Computed values

DFT-r2SCAN predicts that K3As7 (potassium arsenide) (Cmc21) has a ΔEf of -0.4 eV atom⁻¹.
DFT-r2SCAN gives In2MoO6 (indium molybdenum oxide) (P321) a ΔEf of -1.9 eV atom⁻¹.
DFT-r2SCAN predicts that SnSbSe3 (P-3m1) has a ΔEf of -0.3 eV atom⁻¹.
DFT-HSE06 predicts that Cu4TiSe4 (P-43m) has a ΔEf of -0.6 eV atom⁻¹.
DFT-HSE06 gives NaCa4AlAs4 (sodium calcium aluminum arsenide) (Cm) a ΔEf of -1.0 eV atom⁻¹.
DFT-r2SCAN gives CdGaGeInN4 (Pc) a ΔEf of -0.2 eV atom⁻¹.
Measurements on MoN (phase not stated) find a formation enthalpy of -17 kcal/mol. DFT-r2SCAN predicts that molybdenum mononitride (MoN) (P-6m2) has a ΔEf of -0.5 eV atom⁻¹.
r2SCAN+rVV10 predicts that intermetallic PdBi4 (Im-3m) has a ΔEf of 0.1 eV atom⁻¹.
DFT-PBEsol predicts that La2Zn3Ga5 (P-4m2) has a ΔEf of -0.5 eV atom⁻¹.
DFT-r2SCAN gives intermetallic Ti3Cu (P4/mmm) a ΔEf of 0.0 eV atom⁻¹.
r2SCAN+rVV10 predicts that CsDySb2Se5 (Pnma) has a ΔEf of -1.1 eV atom⁻¹.
r2SCAN+rVV10 predicts that As4Ga2In2TeZn (R3m) has a ΔEf of -0.4 eV atom⁻¹.
DFT-r2SCAN predicts that Mg6NbO8 (magnesium niobium oxide) (Pmma) has a ΔEf of -2.9 eV atom⁻¹.
DFT-r2SCAN gives Li5C16F3 (P321) a ΔEf of -0.8 eV atom⁻¹.
r2SCAN+rVV10 gives LaNb3S6 (lanthanum niobium sulfide) (P6322) a ΔEf of -1.7 eV atom⁻¹.
DFT-r2SCAN predicts that Ra2Pd2Au (Cmcm) has a ΔEf of -0.6 eV atom⁻¹.
DFT-r2SCAN gives Cu4AlS5 (copper aluminum sulfide) (I-4) a ΔEf of -0.6 eV atom⁻¹.
DFT-HSE06 gives zirconium germanate (ZrGeO4) (I41/a) a ΔEf of -2.7 eV atom⁻¹.
r2SCAN+rVV10 predicts that CsSbTe4 (P-1) has a ΔEf of -0.4 eV atom⁻¹.
DFT-PBEsol predicts that PtTe (platinum telluride) (P63/mmc) has a ΔEf of -0.2 eV atom⁻¹.
DFT-r2SCAN gives Ga2MgS2Se2 (C2) a ΔEf of -1.0 eV atom⁻¹.
DFT-PBEsol gives Pd2CuGa (I4/mmm) a ΔEf of -0.5 eV atom⁻¹.
DFT-HSE06 predicts that BBaHO3Zn (P-6) has a ΔEf of -2.0 eV atom⁻¹.
DFT-r2SCAN predicts that Br2Cs2F4Sn (I4/mmm) has a ΔEf of -2.5 eV atom⁻¹.